O7 Ta2 Zn2 (space group C2/m)
functional: PW91
remark: doubtful: it includes the strain energy of another functional's geometry
E_form: -2.34 eV per atom

Ga5PAs3Sb (space group R3m), on the lattice of In5PAs3Sb
functional: GFN1-xTB (tight binding)
remark: without LO-TO splitting
highest Γ-point phonon frequency: 230 1/cm

beta-ZrNI
functional: r2SCAN+rVV10
hole conductivity effective mass (directional harmonic mean): 0.676 mₑ

Cu2 Nb1 S6 Ta1 (space group Pmc21), -0.8% uniaxial deformation along [010]
functional: DFT-PBE
maximum first-shell Ta–neighbour separation r_max: 2.807 angstrom
average strain perpendicular to the loading direction: 0.184 %